We ran LAK on r²SCAN geometries on an O atom (bonded to 2 In and 1 Ga; 3.57 Å from the defect) at interstitial H (charge -1; as a hydroxyl; nearest metals Ga at 2.4 Å, In at 2.6 Å, In at 2.7 Å, Ga at 2.7 Å and Ga at 2.9 Å) in low-density amorphous InGaZnO4 (5.53 g/cm³) (remark: such values missed their lab check; a learned potential made the glass; metals trap two of the electrons, and in HSE06 such forms are almost never as stable as charge +1) and found that its nuclear quadrupole coupling constant C_Q of ¹⁷O is 3.11 MHz.